Computed values

Crystal, Symmetry, Functional, E_form [eV atom⁻¹]
B3AsO6, P212121, r2SCAN+rVV10, -2.21